- intermediate in the aqueous cleavage of the Si-N bond of Si(NH2)3-N(SiH3)2 (a cluster model of silicon nitride) by HF2⁻, 3 further explicit waters, etchant at 1 mol/L, associative path; at this point: adduct: ωB97M-V/SMD//B3LYP-D4 Si-N Wiberg bond order (bond to the leaving group) 0.64, intrinsic atomic orbital charge on the central Si 1.76 e, intrinsic atomic orbital charge on the leaving N -1.34 e, Si-F Wiberg bond order (new bond) 0.48
- amorphous In-Ga-Zn oxide (In:Ga:Zn = 1:3:2), Ga atom (bonded to 5 O; 3.97 Å from the defect) at interstitial H (charge +1; as a hydroxyl; nearest metals Zn at 2.4 Å, Zn at 2.5 Å, Ga at 2.6 Å, Zn at 2.7 Å and In at 2.7 Å): LAK on r²SCAN geometries (remark: such values missed their lab check; a learned potential made the glass) quadrupole coupling C_Q of ⁷¹Ga 12.5 MHz
- Y-substituted wurtzite Al0.75Sc0.25N (8.33% cation-site substitution), (0001) film, -3% biaxial strain, one Al32Sc12Y4N48 SQS: DFT (LDA) (remark: not checked against measurements) longitudinal sound speed along c at open circuit 8.90 km/s
- RuH(PF2)2* → Ru(PF2)2* + H* on Ru(0001): harmonic transition-state theory on optB88-vdW//rev-vdW-DF2 (remark: the same calculation in rev-vdW-DF2 missed its lab check on barriers; no saddle, as the path falls straight to the products) log10 of the forward rate constant in s⁻¹ (200 °C) 12.8, log10 of the forward rate constant in s⁻¹ (300 °C) 12.8, log10 of the forward rate constant in s⁻¹ (400 °C) 12.8, log10 of the backward rate constant in s⁻¹ (300 °C, per site at unit coverages) 11.8
- silanol-terminated SiO2(101) in the α-cristobalite structure, αOH = 4.9 OH/nm² (single silanols only), reaction O-SiMe2(NMe2)* + H2O → O-SiMe2(OH)* + HNMe2 (co-reactant's ligand exchange; following O-H* + SiMe2(NMe2)2 → O-SiMe2(NMe2)* + HNMe2; the grafted Si is bonded to one O of the surface), A = 1.63 nm² per surface cell: rev-vdW-DF2//r²SCAN+rVV10 (remark: r2SCAN+rVV10 missed its lab check on barriers; a higher saddle may lie on the way) activation barrier (from the adsorbed state) 0.90 eV, transition-state energy (relative to the separated reactants) 0.20 eV, reverse barrier (from the adsorbed products) 0.55 eV
- solid Cu2(C9H18N2)2(OtBu)2 (C9H18N2 has SMILES CC(C)N1[C-]=[N+](C(C)C)CC1), molecular solid, P21/c, 2 f.u. per primitive cell: rev-vdW-DF2 density 1.272 g/cm³, lattice constant along the unique axis 8.499 Å
- gas-phase reaction AsH2(iBu) → AsH2 + iBu: CCSD(T)//PBE0-D3(BJ) bond dissociation enthalpy at 298 K 256.8 kJ/mol
- carbon at the coincidence-lattice interface of molybdenum (110) with the nitrogen-terminated (111) face of TiN, 1 solute per 0.98 nm², 14:13 surface unit cell match, twist angle 0.8°, TiN strain 0.2% and -2.7%: RPBE (remark: the same calculation in r2SCAN missed its lab check; an idealized interface, with no sites tried inside the TiN; the fracture surfaces are metastable) Rice-Wang change in the work of separation per solute atom (negative if embrittling) (solute on the Mo fracture surface) -0.65 eV
- amorphous In-Zn-O with In:Zn = 1:1, Zn atom (bonded to 4 O at 1.90 to 2.07 Å), defect-free, melt-quenched sample 4: HSE06 on r²SCAN geometries (remark: such values missed their lab check; a learned potential made the glass) quadrupole coupling C_Q of ⁶⁷Zn 16.8 MHz
- InGaZnO4 with an amorphous structure, O atom (bonded to 2 In and 2 Ga; to 1 In and 2 Ga without the defect; 3.28 Å from the defect) at interstitial H (charge +1; as a hydroxyl; nearest metals In at 2.6 Å, In at 2.7 Å, Ga at 3.0 Å, Ga at 3.0 Å and Zn at 3.4 Å): DFT-r2SCAN (remark: not checked against measurements; a learned potential made the glass; without the cell's charged background, about 0.2 eV higher per unit of positive charge; with the core hole its sign may differ) initial-state O 1s binding-energy shift (relative to its element's mean in the defect-free film) 0.43 eV, initial-state O 1s binding-energy shift (relative to the same atom without the defect) 0.51 eV
- AlH2Cl adsorbed on Al-terminated θ-CuAl2(001): optB88-vdW//rev-vdW-DF2 (remark: the same calculation in rev-vdW-DF2 missed its lab check on binding energies) harmonic free energy of adsorption at 10 Pa (200 °C) -0.45 eV, harmonic free energy of adsorption at 10 Pa (300 °C) -0.19 eV, harmonic free energy of adsorption at 10 Pa (400 °C) 0.06 eV
- HCN adsorbed on Al/Co-terminated CoAl(110): detailed balance with unit sticking on RPBE//rev-vdW-DF2 (remark: the same calculation in rev-vdW-DF2 missed its lab check on binding energies) log10 of the desorption rate constant in s⁻¹ (200 °C) 1.9, log10 of the desorption rate constant in s⁻¹ (300 °C) 4.6, log10 of the desorption rate constant in s⁻¹ (400 °C) 6.4
- gas-phase EI fragmentation pathway VH4 + e⁻ → VH3 + H⁺ + 2e⁻: B2GP-PLYP-D3(BJ)//ωB97X-D3(BJ) (remark: not checked against measurements) thermochemical threshold energy at 0 K 15.20 eV
- zinc blende AlN with Cr on 33.3% of the cation sites, stress-free, one quasi-random Al32Cr16N48 cell: HSE06 on r²SCAN+rVV10 geometries (remark: not checked against measurements; a structure has almost no gap, so the k-mesh may be too coarse; an electronic state is unsure) energy relative to the wurtzite phase 26.1 meV per formula unit
- a free-standing (-111) film of 5 cation layers cut from monoclinic (P21/c) HfO2, with 3 H2O taken up on each face per 44 Å² cell: one-shot HSE06 on r²SCAN+rVV10 orbitals and geometries (remark: not checked against measurements; sensitive to the arrangement of H) change in ionisation energy from the bare film (from the bulk band edge, mean of both faces) -1.20 eV
- isolated neutral Cl–Nb atom pair, lowest-lying state found, measured from the free-atom dissociation limit: scalar-relativistic ωB97M-V (remark: not checked against measurements) interaction energy (0.6 Å apart) 742.9 eV, interaction energy (0.7 Å apart) 460.4 eV, interaction energy (0.8 Å apart) 293.1 eV, interaction energy (0.9 Å apart) 186.7 eV, interaction energy (1 Å apart) 118.5 eV, interaction energy (1.1 Å apart) 76.59 eV
- NiH(tmeda)Cl adsorbed on Al/Ni-terminated NiAl(110), tmeda: tetramethylethylenediamine: RPBE//rev-vdW-DF2 (remark: the same calculation in rev-vdW-DF2 missed its lab check) formation energy (against Ni(s), CH4(g), NH3(g), HCl(g) and H2(g)) 6.36 eV
- the gas-phase reaction MgCl(SH) → MgCl + SH: r²SCAN-D4//PBE0-D3(BJ) (remark: not checked against measurements) bond dissociation enthalpy at 298 K 334.8 kJ/mol
- cubic yttrium sesquioxide (Ia-3, cubic), Mg interstitial, μi = μi(pure element) for every species: rev-vdW-DF2 with HSE06 band edges (remark: a lower state may be missing; not checked against measurements) formation energy with Fermi level in mid gap 0.11 eV, most stable charge with Fermi level in mid gap 2 e
- e + SiCl(OH) → OH + SiCl+ + 2e (dissociative ionization, gas phase): ωB97M-V//ωB97X-D3(BJ) (remark: not checked against measurements) thermochemical threshold energy at 0 K 12.49 eV
- AlMe2(OiPr) adsorbed on bare AlN(10-10), not dissociated, surface concentration 0.59E14 cm-2: rev-vdW-DF2//r²SCAN+rVV10 (remark: not checked against measurements; counts from the monomer, though the vapour can be largely dimers; at best metastable, as a reacted form is lower in r2SCAN+rVV10) adsorption energy (negative if bound) -3.72 eV
- amorphous In-Zn-O with In:Zn = 1:3, Zn atom (bonded to 4 O at 1.89 to 2.14 Å), defect-free, melt-quenched sample 1: HSE06 on r²SCAN geometries (remark: such values missed their lab check; a learned potential made the glass) quadrupole coupling C_Q of ⁶⁷Zn -24.7 MHz
- R3m phase of InGaZnO4 with titanium impurities occupying 4% of the gallium lattice sites (4.9×10²⁰ per cm³), crystalline, Ga and Zn in distinct layers, ordered neutral dopants, lattice constants fixed at pristine r2SCAN values, SOC neglected: DFT-r2SCAN (remark: not checked against measurements) Fermi level above the conduction band edge 0.771 eV
- wurtzite GaN with Mg on 12.5% of the cation sites and Hf on 12.5% of the cation sites, stress-free, one quasi-random Ga36Mg6Hf6N48 cell, single domain: r²SCAN+rVV10 (remark: not checked against measurements) piezoelectric constant e33 1.53 C/m², piezoelectric constant e31 -0.54 C/m², piezoelectric constant e15 -0.27 C/m², piezoelectric constant e31,f of a clamped film -1.16 C/m²
- cassiterite (tin(IV) oxide), Al incorporated on the Sn sublattice, defect charge -1, conc. 1E20 cm-3, temp. 300 K, relaxation-time approx., w/o free-carrier scattering: HSE06 (partly with r²SCAN force constants) + T-matrix and Boltzmann transport (remark: the same calculation in r2SCAN missed its lab check on dopants that give free carriers; the defect's scattering is probably a little low) phonon frequency (below which 50% of the heat is carried) 2.7 THz, phonon mean free path (below which 50% of the heat is carried) 85 nm
- amorphous Al2O3 with 7.2 OH per nm², bis(cyclopentadienyl)dihydridomolybdenum adsorbed on a full inhibitor layer of acetic acid (bound by AcOH + OH* → C2H3O2* + H2O; 5.4 per nm²), 1.11 nm² cell: ωB97M-V//r²SCAN+rVV10 (remark: not checked against measurements; one patch of a glass that a learned potential made; the reference layer relaxed to a lower form; the slab has a lower form) molecular adsorption energy (negative if bound) -0.74 eV
- antipolar orthorhombic (Pbca) Hf0.5Zr0.5O2 with Ce on 6.25% of the cation sites, clamped to the polar phase's (111) plane at 0% biaxial strain, in its own lowest orientation, one quasi-random Hf15Zr15Ce2O64 cell: r²SCAN+rVV10 effective coordination number of Ce 6.8, mean bond length of Ce 2.264 Å, effective coordination number of Hf 6.9, mean bond length of Hf 2.140 Å, effective coordination number of Zr 6.8, mean bond length of Zr 2.152 Å
- gaseous WBr3, name: tungsten tribromide: ωB97M-V//ωB97X-D3(BJ) W 5d share of the extra electron's orbital in the relaxed anion 64 %, Br 4p share of the extra electron's orbital in the relaxed anion 27 %, W 6s share of the extra electron's orbital in the relaxed anion 4 %, root-mean-square radius of the extra electron's orbital in the relaxed anion 1.9 Å
- H loss from CH3* to give CH2* and H* on the Si-terminated (10-11) facet of hexagonal-phase MoSi2: RPBE//rev-vdW-DF2 activation barrier from the adsorbed reactant 1.07 eV
- substitutional O on the S site in freestanding GaS monolayer: r²SCAN+rVV10 + spin-orbit coupling (remark: such values missed their lab check) transition level above valence band (0/-1) 3.04 eV, transition level below conduction band (0/-1) -0.24 eV, transition level relative to the vacuum level (0/-1) -3.45 eV
- ZB gallium monoarsenide, K incorporated on the Ga sublattice, charge state -2, off-center K, free-carrier scattering neglected, defect concentration 1×10²⁰ cm⁻³: r²SCAN + T-matrix and Boltzmann transport (remark: this method missed its lab check on dopants that give free carriers; rough, as an atom is too loosely held to be harmonic) mean phonon-defect scattering rate from the mass change alone (0.5 THz) 0.0021 ns⁻¹, mean phonon-defect scattering rate from the mass change alone (1 THz) 0.039 ns⁻¹, mean phonon-defect scattering rate from the mass change alone (1.5 THz) 0.27 ns⁻¹, mean phonon-defect scattering rate from the mass change alone (2 THz) 1.8 ns⁻¹, mean phonon-defect scattering rate from the mass change alone (3 THz) 11 ns⁻¹, mean phonon-defect scattering rate from the mass change alone (4 THz) 1.9 ns⁻¹
- Ta4N5 (I4/m, tetragonal), Al interstitial migration: HSE06 on r²SCAN geometries (remark: not checked against measurements; a hybrid on so coarse a k-mesh is unreliable in a metal) migration barrier (along [001]) 4.86 eV